Calculated properties

According to r2SCAN+rVV10, GeCl4 adsorbed on H-terminated Si(100)-(2×1) with one H per dimer atom (molecular adsorption, coverage 0.85 nm⁻²) (remark: at best metastable, as a reacted form is lower in r2SCAN+rVV10) has a shortest nonbonded Ge···H distance between adsorbate Ge and surface H of 3.10 Å and a largest change in Ge–Cl bond distance upon adsorption of 0.006 Å.